Computed values

monoclinic Al$_4$As$_2$PSb (010) surface (space group Cm, No. 8), 6.1 Å slab by HSE06 (remark: doubtful: the step to a band edge, which was taken from another method's bands, may not hold here) -> EA 4.9 eV
Sn3SSe5 (space group P31m), sheet, 2 layers by r2SCAN+D3(BJ) (remark: doubtful) -> EA 5.3 eV
alpha-SSn (space group Pnma, No. 62), 2D sheet, 1 layer thick by LDA -> EA 3.5 eV [experiment: SSn (Pnma): electron affinity 3.65 eV (single crystal, 300 K, XPS and IPES)]
GaAlNAs (space group R3m), (11-20) surface, 5.3 Å film by PBE -> EA 4.2 eV
alpha-KHF2 (space group I4/mcm), (100) surface, 5.6 Å film by LDA -> EA 1.8 eV
trigonal AlN$_3$ScY (11$\bar{2}$0) surface (space group P3m1, No. 156), 8.0 Å slab by PBEsol -> EA 2.5 eV
Ba$_2$O$_4$Sn, (001)-oriented slab, t ≈ 13 Å, outermost Ba atoms replaced with Pb by TPSS -> EA 2.7 eV
orthorhombic MoS$_4$W (space group Pmmn, No. 59), 2D sheet, 1 layer thick by rev-vdW-DF2 -> EA 4.3 eV
monoclinic AuGaO$_3$ (010) surface (space group Cc, No. 9), 18.8 Å slab by PBE+D3(BJ) -> EA 5.0 eV
PSi, 2D sheet by PBE+D3(BJ) -> EA 3.9 eV
orthorhombic AsGa$_2$InP$_2$ (010) surface (space group Imm2, No. 44), 18.0 Å slab by PBEsol -> EA 4.5 eV
GaInN$_2$, (11$\bar{2}$0)-oriented slab, ≈8-Å-thick layer with the outermost In substituted by Bi, indices in the ordered crystal's lattice basis by PBEsol -> EA 3.2 eV
Ag4SeTe (space group Pc), (010) surface, 4.3 Å film by HSE06@PBE -> EA 3.6 eV
rhombohedral Hg$_5$SSe$_4$ (11$\bar{2}$0) surface (space group R3m, No. 160), 8.6 Å slab by PBEsol -> EA 4.8 eV
N$_2$ScY, (11$\bar{2}$0)-oriented slab, t ≈ 8 Å, outermost Sc atoms replaced with Ga by PBEsol -> EA 2.1 eV
SiGe2N4 (space group P21/m), (010) surface, 7.6 Å film by LDA -> EA 5.1 eV
tetragonal AlGaN$_2$ (110) surface (space group P4/mmm, No. 123), 10.4 Å slab by rSCAN -> EA 3.3 eV
rock-salt GeTe (100) surface, 12.0 Å slab by PBE+rVV10L -> EA 3.8 eV [experiment: GeTe (R3m): electron affinity 4.2 eV (2e+20 carriers per cm³, from Al-Al2O3-GeTe junction, tunnelling)]
rhombohedral O$_2$Si (10$\bar{1}$0) surface (space group R32, No. 155), 4.6 Å slab by PBE -> EA 3.4 eV [experiment: O2Si (amorphous): electron affinity 0.9 eV (300 K, approximate)]
thortveitite-type In2Ge2O7 (space group C2/m), (110) surface, 10.5 Å film by vdW-DF2 -> EA 6.1 eV
corundum-type In2O3 (space group R-3c), (0001) surface, 7.2 Å film by PBEsol -> EA 5.2 eV [experiment: In2O3 (Ia-3): electron affinity 4.5 eV]
tetragonal Ge (110) surface (space group I4/mmm, No. 139), H-passivated thin film, t = 12.2 Å by LDA -> EA 4.1 eV
trigonal GaInSe$_2$ (space group P3m1, No. 156), 2D sheet, 1 layer thick by rev-vdW-DF2 (remark: doubtful) -> EA 4.8 eV
Al$_2$BrP, 2D sheet by HSEsol -> EA 4.2 eV
LiGaS2 (space group P3m1), (11-20) surface, 15.2 Å film by LDA -> EA 4.6 eV
CuPt-ordered AsGa$_2$P (11$\bar{2}$0) surface, 8.0 Å slab by PBEsol -> EA 4.2 eV
trigonal C$_4$Si$_3$Sn (11$\bar{2}$0) surface (space group P3m1, No. 156), 6.4 Å slab by PBE -> EA 4.2 eV
monoclinic BrPbS$_2$Sb (100) surface (space group C2/m, No. 12), 20.5 Å slab by PBE -> EA 4.3 eV
monoclinic SSeW (space group Pm, No. 6), 2D sheet, 1 layer thick by PBE+D3(BJ) (remark: doubtful) -> EA 3.2 eV
CuPt-ordered AsIn$_2$Sb (11$\bar{2}$0) surface (space group R3m, No. 160), 6.7 Å slab by WC -> EA 4.4 eV
monoclinic Mo$_3$S$_8$W (space group Pm, No. 6), 2D sheet, thickness of 2 layers by LDA (remark: doubtful) -> EA 4.4 eV
monoclinic CdHg$_2$Se$_6$Zn$_3$ (010) surface (space group Cm, No. 8), 19.0 Å slab by PBEsol+D3 -> EA 4.9 eV